Computed values

crystal	system	functional	Hirshfeld charge of the iridium atom in the product [e]
gas-phase activation of CH<sub>3</sub>OH by Ir(Me-amd)(CO) to give the oxidative addition product IrH(Me-amd)(CH<sub>3</sub>O)(CO)	Me-amd: N,N'-dimethylacetamidinate	ωB97X-D3(BJ)	0.27
the gas-phase oxidative addition IrCl(CO)3 + CH4 → IrH(CH3)Cl(CO)3	-	ωB97X-D3(BJ)	0.12